First-principles data

We ran PBEsol on Pb2TiSnO6 (space group No. 123) and found that its mass density is 8.785 g/cm3, its avg. NN distance rNN is 2.139 Å, its unit cell dimension a is 5.645 Å, its c is 4.015 Å and its ⟨d⟩ from the Pb site to its 12 NNs is 2.828 Å. We ran PBEsol on Cs4SnTeS3 (space group Cc) and found that its mass density is 4.057 g/cm3, its avg. NN distance rNN is 2.916 Å, its unit cell dimension a is 17.27 Å, its b-axis length is 10.23 Å, its c is 9.836 Å and its cell angle beta (conventional cell) is 124.6 °. When AlB3P4 (space group No. 215) is calculated with r2SCAN, the calculated band-gap energy is 1.20 eV. We ran mBJ on PZT 50/50 (Pb2ZrTiO6) (space group No. 87) (biaxial ε∥ = +3%, (001) plane) and found that its calculated band-gap energy is 2.74 eV. We ran MACE-MPA-0 (machine-learned potential) on In10GaSn (space group C2) and found that its bulk modulus is 34 GPa. We ran r2SCAN+rVV10 on PbSnBr4 (space group R-3m) and found that its calculated band-gap energy is 2.35 eV. We ran PBE on ordered Ga0.5In0.5N (space group No. 8) and found that its ⟨d⟩ from the In site to its 4 NNs is 2.158 Å. When PbTiO3 (space group Pm-3m) (on the lattice of PbZrO3) is calculated with PBEsol, the calculated direct band gap is 1.706 eV.